Computed values

| Crystal | Space group | Case | Method | V/N [Å3/atom] |
|---|---|---|---|---|
| Li4PbSe2I2 | P4/mmm | +3.6% uniaxial strain along [100] | PET-MAD-S 1.6 (machine-learned potential) | 28.1 |